DFT results

When a Zn atom (bonded to 5 O; 3.30 Å from the defect) at interstitial H (charge +1; as a hydroxyl; nearest metals Zn at 2.2 Å, In at 2.5 Å, In at 2.6 Å, Ga at 2.6 Å and In at 2.7 Å) in InGaZnO4 in the amorphous phase is calculated with LAK on r2SCAN geometries (remark: such values missed their lab check; a learned potential made the glass), the quadrupole coupling C_Q of ⁶⁷Zn is -22.8 MHz.